Calculated properties

ordered InP0.5Sb0.5 [No. 38], (110) face, 6.4 Å film by N12 → work function φ 3.97 eV
Sr2BiF2 [No. 139], (101) face, 11.6 Å film by SOGGA (remark: doubtful) → work function φ 1.93 eV
MgCN2 [No. 166], Se substitutional on Mg (Se_Mg), 25% Se by DFT-HSE06 → unit cell dimension c 14.12 Å, ⟨d⟩ from the doped site to its 6 NNs 2.389 Å, relative change in volume per atom 9.695 %
Tl2PdBr4 [No. 123], neutral Br antisite on the Tl site (Br_Tl), 28-atom cell, from the pure elements by BLYP (remark: doubtful: it includes the strain energy of another functional's geometry) → defect formation energy 3.14 eV
KSr2RuO5 [No. 71] by DFT-HSE06 (remark: not the ground state) → computed band gap 1.97 eV
ordered Mg0.2Hg0.4Zn0.4Te [No. 44], (100) face, 8.9 Å film by DFT-r2SCAN → ionization potential 5.29 eV
TiAlNb2C4 [No. 12] by r2SCAN+SOC → atomic volume 10.6 A^3/atom
rock-salt InAs [Fm-3m], Sb substituting for In, 1 in 27 by DFT-HSE06 (remark: doubtful) → mean density of states in a window of roughly ±0.4 eV centred on EF 0.363 states/eV per atom